With PBEsol, we obtain for Ti6Fe2Co3Ir (I4mm) ((110) biaxial strain, ε = -3%) an a-axis length of 4.200 Å, a length of lattice vector c of 17.30 Å, a ρ of 8.372 g cm⁻³, an average nearest-neighbor distance ⟨dNN⟩ of 2.532 Å, a minimum first-shell distance around Ir of 2.579 Å and a maximum first-shell bond length around iridium of 2.593 Å.
Calculations on Zr4PtIn2Ga (P4/mmm) with PET-MAD-S 1.6 (machine-learned potential) yield a configurational energy (I4/mmm ordering taken as zero) of -17.68 meV atom⁻¹.
Calculations on WAu2 (P6/mmm) with r2SCAN yield a density of states N(E) averaged over approximately EF ± 0.2 eV of 1.003 states/eV per atom, a Fermi velocity averaged over the Fermi surface of 2.834 10⁵ m/s, a VRH shear modulus G of 61.49 GPa, a modulus of elasticity (Hill average) of 169.2 GPa, an elastic constant C11 of 321.2 GPa and an elastic constant C12 of 207.1 GPa.
With sX-LDA, we obtain for CaTaNO2 (I4/mcm) an average volume per atom of 11.6 Å³/atom.
Calculations on C7H3F2N (P2_1/m) (pressure: 3 GPa) with rVV10 (remark: doubtful) yield an electron band mass of 1.99 m0.
With MACE-MPA-0 (machine-learned potential), we obtain for Pt3Rh3Al2 (Pmmm) an average volume per atom of 14.6 Å³/atom.
With r2SCAN, we obtain for Gd2C (R-3m) (uniaxial strain ε = -2% along [0001]) an average volume per atom of 23.2 Å³/atom.
With PBEsol, we obtain for Nb3CoNi2Si3 (P3m1) (-0.5% biaxial strain in the (0001) plane) a strain energy Es of 0.739 meV atom⁻¹ and a direction-averaged in-plane stress σip (positive for tension) of -1.368 GPa.
With PBEsol, we obtain for AgTlSiSe4 (I-4) an elastic constant C13 of 24.53 GPa, an elastic constant C33 of 43.92 GPa, an elastic constant C44 of 20.94 GPa, a ν_VRH of 0.277, a longitudinal sound speed in the polycrystalline material of 3.030 km/s and a transverse elastic wave velocity in the polycrystal of 1.683 km/s.
Calculations on PbAg2IrF8 (P2/m) with HSE06 yield a maximum atom-resolved spin moment of 0.805 μB.
Calculations on Ti4AuTl3 (P4/mmm) with PBEsol yield a density of states N(E) averaged over approximately EF ± 0.2 eV of 0.893 states/eV per atom, a VRH shear modulus G of 51.08 GPa, a modulus of elasticity (Hill average) of 133.2 GPa, an elastic constant C11 of 172.0 GPa, an elastic constant C12 of 69.09 GPa and an elastic constant C13 of 96.30 GPa.
With HSE06, we obtain for Li2SnGeS4 (Cm) ((100) biaxial strain, ε = -0.5%) an average volume per atom of 21.4 Å³/atom.
With HSE06, we obtain for NaLi2CrO4 (I-42m) a maximum atom-resolved spin moment of 0.983 μB.
Calculations on Ba3SrTa2O9 (P6_3/m) with B3PW91 yield a calculated Eg (direct) of 6.109 eV.
Calculations on SrTiIrGa (F-43m) with LDA yield a calculated Eg (direct) of 0.740 eV.
With TM, we obtain for MoN (P6_3/mmc) (uniaxial strain ε = +2.4% along [1-100]) a density of states N(E) averaged over approximately EF ± 0.2 eV of 0.385 states/eV per atom.